amorphous InGaZnO4, 11 O atoms (those within 4 Å of the defect) at an O vacancy holding one H (charge +1; as H on metal; the missing O was bonded to 2 In, 1 Ga and 1 Zn; nearest metals Ga at 2.0 Å, In at 2.3 Å, Zn at 2.3 Å, In at 2.4 Å and Zn at 3.3 Å) | r2SCAN (remark: not checked against measurements; a learned potential made the glass; without the cell's charged background, about 0.2 eV higher per unit of positive charge) | mean initial-state O 1s core-level shift (CLS) in binding energy vs. the same atoms without the defect 0.26 eV